DFT results

[PBEsol ΔSCF on r²SCAN geometries] monoclinic ZrO2 [P21/c], Mg on Zr's site next to Ti on Zr's site, charge 0, atom: Ti with 7 O at 1.81 to 2.47 Å, part of the defect (remark: such values missed their lab check, which had only other elements): core-level Ti 2p binding-energy shift (relative to Ti on Zr's site at charge 0) = -0.20 eV
[PBEsol ΔSCF on r²SCAN geometries] (010)-oriented monoclinic HfO₂ between two (001)-oriented TiN electrodes, Ti atom (bonded to 1 O at 2.04 Å, 1 C at 2.07 Å and 4 N at 2.08 to 2.26 Å; bonded to the added C; in the electrode's outer plane) at C on N's site (in the electrode's outer plane) in a stack (remark: atoms' shifts narrowly missed their lab check; one small model of the interface; the stack has a lower, rebuilt form): core-level Ti 2p binding-energy shift (relative to the same atom without the defect) = -0.11 eV, initial-state part of the Ti 2p shift (relative to the same atom without the defect) = -0.22 eV, final-state (screening) part of the Ti 2p shift (relative to the same atom without the defect) = 0.11 eV
[HSE06 ΔSCF on r²SCAN geometries] ordered Hf₀.₅Zr₀.₅O₂ [#7], Ti-La pair (Ti_Hf–La_Hf), polar orthorhombic phase, Hf and Zr in alternate (001) planes, charge -1, atom: Ti with 7 O at 1.81 to 2.58 Å, part of the defect (remark: such values missed their lab check, which had only other elements): core-level Ti 2p binding-energy shift (relative to Ti on Hf's site at charge 0) = -0.34 eV
[HSE06 ΔSCF on r²SCAN geometries] HfSiO₄ [#141], Ti-F pair (Ti_Hf–F_O), charge +1, atom: Ti with 7 O at 1.94 to 2.27 Å, part of the defect (remark: such values missed their lab check, which had only other elements): core-level Ti 2p binding-energy shift (relative to Ti on Hf's site at charge 0) = 0.48 eV